Computed values

1. 3C-SiC:Be (F-43m, [Be] = 1.5×10²¹ cm⁻³, 3.12% of C sites), regular array of uncharged dopant atoms, r2SCAN-optimized cell of the undoped host, site point group -42m, spin-orbit effects omitted: HSE06 on r2SCAN geometries (remark: not checked against measurements; another form is close in energy, and other methods may prefer it; one dopant per cell can't show mixed charge states) number of free charge carriers in the host bands per impurity atom 0.00
2. amorphous In-Ga-Zn-O (In:Ga:Zn = 4:1:1), Ga atom (bonded to 4 O; 3.86 Å from the defect) at an O vacancy holding one H (charge +1; as H on metal; the missing O was bonded to 3 In; nearest metals In at 2.1 Å, In at 2.2 Å, In at 2.9 Å, In at 3.7 Å and In at 3.7 Å): LAK on r2SCAN geometries (remark: such values missed their lab check; a learned potential made the glass) NQCC C_Q for Ga-71 21.9 MHz
3. Si dangling bond backed by two O and one Si near the SiO2/Si(111) interface, 1.4 Å into the amorphous SiO2 from interface 1, total charge 0, reaction: Si-H + H2O → Si-OH + H2: HSE06 hybrid DFT (remark: one path at one site in one model; not checked against measurements) forward activation energy 1.63 eV, activation energy of the reverse reaction 2.09 eV, reaction energy, ΔE -0.46 eV
4. ordered Hf0.5Zr0.5O2 [Pc], pair made of a substitutional N impurity at the O site and a substitutional Sr impurity at the Hf site, polar orthorhombic phase, Hf and Zr in alternate (001) planes, charge +2, spin 1/2, on the O site with 2 Hf and 1 Zr at a mean 2.11 Å, about C1 symmetry, nucleus: O with 2 Zr at 2.03 to 2.17 Å and 1 Hf at 2.14 Å, 2.59 Å from the atom with the most spin: HSE06 hybrid DFT smallest-magnitude principal value of the ¹⁷O hyperfine tensor 0.00 MHz, ¹⁷O A-tensor eigenvalue of intermediate magnitude 0.36 MHz, largest-magnitude principal value of the ¹⁷O hyperfine tensor -5.18 MHz, core-polarization contribution to the ¹⁷O isotropic hyperfine coupling constant 1.00 MHz
5. amorphous In-Ga-Zn-O (In:Ga:Zn = 2:1:3), Zn atom (bonded to 4 O; 3.27 Å from the defect) at an O vacancy holding one H (charge -1; as H on metal; the missing O was bonded to 2 In and 2 Zn; nearest metals Zn at 1.8 Å, Zn at 1.9 Å, In at 2.4 Å, In at 3.1 Å and Zn at 3.5 Å): r2SCAN meta-GGA (remark: such values missed their lab check; a learned potential made the glass; the structure isn't a minimum in HSE06; it may ionize in a larger cell; metals trap two of the electrons, and in HSE06 such forms are almost never as stable as charge +1) QCC C_Q for Zn-67 21.9 MHz, EFG asymmetry parameter η 0.15
6. zinc blende Ge0.5Si0.5 [F-43m], substitutional W impurity at the Ge site, ordered approximant, net defect charge -2 e, 1×10²⁶ defects/m³, e-ph scattering omitted: r2SCAN + T-matrix and Boltzmann transport (remark: this method missed its lab check on dopants that give free carriers; the real, disordered material conducts heat much less well) LTC at room temperature with the defect modelled solely by its mass difference ΔM 48.9 W m-1 K-1, LTC at room temperature with the defect modelled solely by changes in interatomic force constants 69.5 W m-1 K-1
7. amorphous In-Zn oxide (In:Zn = 1:1), O atom (bonded to 3 In and 1 Zn; 3.94 Å from the defect) at interstitial H (charge -1; as H on metal; nearest metals Zn at 1.7 Å, Zn at 1.8 Å, Zn at 2.8 Å, Zn at 3.1 Å and In at 3.5 Å): HSE06 on r2SCAN geometries (remark: such values missed their lab check; a learned potential made the glass; usually not the lowest form at this charge) oxygen-17 quadrupolar coupling C_Q 2.64 MHz
8. α-Al2O3, pair made of a substitutional Ca impurity at the Al site and a substitutional N impurity at the O site, charge +1, spin 1/2, about C1 symmetry, nucleus: Al with 6 O at 1.83 to 2.01 Å, 2.63 Å from the atom with the most spin: HSE06 hybrid DFT (remark: this charge is never the stable one; the isotropic part lacks core polarization) smallest-magnitude principal component of A(²⁷Al) 14.3 MHz, aluminum-27 A-tensor principal value ranked second by magnitude 14.6 MHz, aluminum-27 A-tensor principal value with the largest magnitude 19.6 MHz
9. amorphous Ga-Zn-O with Ga:Zn = 1:1, Ga atom (bonded to 4 O; 3.65 Å from the defect) at an O vacancy (charge 0; the missing O was bonded to 2 Ga and 1 Zn; nearest metals Ga at 1.5 Å, Ga at 1.6 Å, Zn at 2.3 Å, Zn at 3.3 Å and Ga at 3.6 Å): LAK on r2SCAN geometries (remark: such values missed their lab check; a learned potential made the glass) NQCC C_Q for Ga-71 16.0 MHz
10. amorphous In-Ga-Zn oxide (In:Ga:Zn = 1:4:1), O atom (bonded to 1 In and 2 Ga at 1.82 to 2.22 Å), defect-free, quenched sample 4: r2SCAN with semicore states (remark: such values missed their lab check; a learned potential made the glass) oxygen-17 quadrupolar coupling C_Q 4.30 MHz
11. Ge-doped InAlP2 (P4̅m2), 6.25% Ge_P, 1.4×10²¹ cm⁻³, chemically ordered alloy, periodic neutral impurities, r2SCAN lattice of the undoped host, spin-orbit coupling neglected: r2SCAN meta-GGA (remark: not checked against measurements) proportion of the CBM wavefunction residing on Ge 1.3 %, conduction band edge spin splitting (minority minus majority) 0.005 eV
12. Mo [Im-3m], Si_Mo + N_i defect complex, 108-atom host supercell: r2SCAN meta-GGA (remark: not checked against measurements; the interaction reaches far, so further shells and periodic images may matter) binding energy of the lowest-energy configuration found (positive = attractive) 0.710 eV